r2SCAN meta-GGA gives the (101) surface of Hf2Ni2Ga in P4/mbm (11.8 Å film) a mean nearest-neighbor separation of 2.509 Å, a vertical distance between the film's topmost and bottommost nuclei of 11.01 Å and a minimum interatomic distance of 2.399 Å.

r2SCAN meta-GGA predicts that As_S (site 1 of 2) in PbSnSSe in Cm (1 of 9 replaced) (remark: doubtful) has a substitution energy of 1.16 eV.

HSE12 predicts that HfTi2N3 in P4/nmm has a density of states within about 0.4 eV of the Fermi energy of 0.287 states/eV per atom.

HISS predicts that TiMo2Se6 in P3m1 has a density of states within about 0.4 eV of the Fermi energy of 0.074 states/eV per atom.

MS-B86bl gives the V3Cr5(110) surface in P4/mmm (slab thickness = 10.1 Å) a workfunction of 4.63 eV.

r2SCAN meta-GGA gives Rb4Na2BiAs in C2/m a V/N of 39.7 Å3/atom.

PBEsol+DMFT gives Ni substituting for Co in Ba2CoSi2O7 in P-421m (1 in 4) a largest persistent d-electron local moment in the paramagnet of 2.879 Bohr magnetons and an instantaneous d-shell moment (maximum over sites) of 2.901 Bohr magnetons.

DFT (PBEsol) predicts that Mn_Sc in ScPtNiSn in F-43m (1 of 8 replaced) has a substitution energy of 2.15 eV.